Calculated properties

TiGeO4 (Pmn21, orthorhombic) was studied in PBEsol (remark: doubtful: two programs disagree under PBEsol), where its isotropic average of the lattice thermal conductivity tensor at 300 K equals 11.37 W/(m K) and its isotopically pure lattice thermal conductivity κ_pure at 300 K, averaged over x, y and z equals 11.49 W/(m K).
Within r2SCAN+rVV10, HgSnSe (Cmme) (+2% biaxial strain in the (001) plane, other dimensions held) is found to have an avg. NN distance r_NN of 2.836 Å, a minimum distance from Hg to its nearest neighbors of 3.015 Å and a longest Hg bond length in the first coordination shell of 3.523 Å.
CaAl2B2O7 (R32) (at 2 GPa) was studied in r²SCAN, where its lattice parameter a equals 4.775 Å, its unit-cell parameter c equals 23.43 Å, its density equals 2.451 g cm⁻³ and its avg. NN distance r_NN equals 1.527 Å.
NaAgCdGeSe4 (I-4, tetragonal) (uniaxially strained by +1% along [100]) was studied in PBEsol, where its strain energy per atom equals 0.194 meV per atom and its σ (uniaxial, tension positive) equals 0.235 GPa.
PtAgGa6 (P-6m2, hexagonal) was studied in HSE12s+SOC, where its N(E) within ~0.2 eV of E_F equals 0.319 states/eV per atom.
Mg2Sc3Cu (P4/mmm) was studied in MS-PBEl, where its N(E) within ~0.2 eV of E_F equals 0.809 states/eV per atom.
Mg6Zn2N (P4/mmm, tetragonal) was studied in r²SCAN, where its ΔH_f equals -0.25 eV per atom.
Within RPA@r2SCAN, ZnB2O4 (C2/c, monoclinic) is found to have a ΔH_f of -2.36 eV per atom.
SnGe2O6 (P-31m, trigonal) was studied in PBEsol, where its cell volume per atom equals 10.2 Å³ per atom.
Within PET-OMAD-S (machine-learned potential), V3RuN (Pm-3m, cubic) is found to have a ΔH_f of -0.66 eV per atom.
Y4Te3S4 (C2/m, monoclinic) was studied in PBEsol, where its cell volume per atom equals 26.7 Å³ per atom.
NaAgC2 (P4/mmm, tetragonal) was studied in PBEsol, where its average electronic part of the relative permittivity equals 4.225 and its n_avg (long-wavelength limit, mean over directions) equals 2.055.
AcLuTe3 (Cmcm, orthorhombic) was studied in HISS, where its average electron effective mass equals 0.44 mₑ.
BeHg2Te3 (P3m1) was studied in r²SCAN, where its cell volume per atom equals 31.1 Å³ per atom.
Within r²SCAN, CsRbHgO2 (I4mm) is found to have a cell volume per atom of 26.7 Å³ per atom.
Within r²SCAN, HfTa2TiN2 (Pm, monoclinic) is found to have a N(E) within ~0.2 eV of E_F of 0.289 states/eV per atom, an unscreened plasma energy averaged over polarisation directions of 2.972 eV and a directionally averaged resistivity–mean free path product of 23.96 10⁻¹⁶ Ω m².